{"compound": "Ga0.1875In0.8125As/In0.6875Al0.3125As0.75Sb0.25 heterojunction, coherently strained to (001)-oriented In0.75Al0.25As", "method": "HSE06+SOC", "conduction-band offset (second layer minus the first layer) [eV]": 0.440, "valence-band offset (first layer minus the second layer) [eV]": -0.165, "theoretical bandgap of the first layer [eV]": 0.406, "theoretical bandgap of the second layer [eV]": 0.681}
{"compound": "InAs/In0.0625Al0.5Ga0.4375As0.125Sb0.875 on InP(001)", "method": "HSE06+SOC", "conduction-band offset (second layer minus the first layer) [eV]": 1.11, "valence-band offset (first layer minus the second layer) [eV]": -0.433, "theoretical bandgap of the first layer [eV]": 0.319, "theoretical bandgap of the second layer [eV]": 0.995}
{"compound": "β-Al0.25In0.25Ga1.5O3/β-Ga1.25Al0.75O3 heterojunction, coherently strained to (010)-oriented β-Ga2O3", "method": "a dielectric-dependent hybrid+SOC", "conduction-band offset (second layer minus the first layer) [eV]": 0.757, "theoretical bandgap of the first layer [eV]": 5.02, "theoretical bandgap of the second layer [eV]": 5.78}
{"compound": "Ga0.75In0.25N/Ga0.25Al0.75N heterojunction, coherently strained to (0001)-oriented GaN", "method": "HSE06+SOC", "conduction-band offset (second layer minus the first layer) [eV]": 1.56, "theoretical bandgap of the first layer [eV]": 2.30, "theoretical bandgap of the second layer [eV]": 4.54}